First-principles data

We ran SevenNet-l3i5 (machine-learned potential) on LuNiAl<sub>2</sub> (Cmcm) and found that its formation energy is -0.67 eV per atom.
We ran MACE-MPA-0 (machine-learned potential) on ordered ScSn<sub>0.75</sub>Ge<sub>0.25</sub> (Pmm2) (remark: without LO-TO splitting) and found that its highest Γ-point phonon frequency is 228 cm^-1.
We ran r²SCAN+rVV10 on Ni<sub>3</sub>AgCu<sub>2</sub>Sn<sub>2</sub> (R3m) and found that its computed energy band gap is 0.00 eV.
When Sb<sub>2</sub>InSn (Cmmm) is calculated with HSE06 hybrid DFT, the density of states within about 0.4 eV of the Fermi energy is 0.457 states/eV per atom.
We ran DFT-LDA on CuAg<sub>5</sub> (Cmmm) (biaxial ε<sub>∥</sub> = +1.5%, (001) plane) and found that its computed energy band gap is 0.00 eV.
When Be<sub>4</sub>Zn<sub>2</sub>Se<sub>5</sub>Te (P3m1) is calculated with GW (G0W0 from HSE06), the computed energy band gap is 3.47 eV.
When TiTa<sub>4</sub>Mo (F-43m) is calculated with PBEsol+DMFT, the largest screened d-shell local moment in the paramagnetic phase is 0.173 Bohr magnetons, the maximum instantaneous local moment of a d shell is 1.856 Bohr magnetons and the quasiparticle mass renormalization is 1.085.
When Ag<sub>8</sub>Sn<sub>2</sub>Sb (C2/m) is calculated with MACE-MPA-0 (machine-learned potential), the formation energy is 0.07 eV per atom.
When Pt<sub>2</sub>In<sub>3</sub> (P-3m1) (-2% [11-20] uniaxial strain) is calculated with r2SCAN meta-GGA (remark: doubtful), the strain energy E<sub>s</sub> is 2.290 meV/atom.
When La2AlGaO6 (R-3) is calculated with HSE06 hybrid DFT, the computed smallest valence-to-conduction band gap at the same k-point is 6.005 eV and the 50th-percentile optical transition energy is 10.90 eV.
We ran TASK on Au<sub>2</sub>HgGeS<sub>4</sub> (Pmn2<sub>1</sub>) and found that its computed smallest valence-to-conduction band gap at the same k-point is 1.682 eV.
When CuInGa<sub>4</sub>Se<sub>8</sub> (P-42m) is calculated with DFT (PBEsol), the volume per atom is 24.1 Å3/atom.
We ran HSE06 hybrid DFT on ordered GeTe<sub>0.5</sub>S<sub>1.5</sub> (C2) (-0.5% [010] uniaxial strain) and found that its computed smallest valence-to-conduction band gap at the same k-point is 2.759 eV and its 50th-percentile optical transition energy is 6.157 eV.
We ran HSE06+D3(BJ) on NbW<sub>2</sub>S<sub>2</sub>Se<sub>4</sub> (P3m1) (remark: doubtful: it includes the strain energy of another functional's geometry) and found that its formation energy is -0.81 eV per atom.
We ran optPBE-vdW on CdHg4SeTe4 (Imm2) (-1% biaxial strain in the (001) plane) and found that its computed energy band gap is 0.00 eV.
When double perovskite Ba<sub>2</sub>MgMoO<sub>6</sub> is calculated with HSE06+BSE, the binding energy of the lowest zero-momentum exciton is 1.121 eV.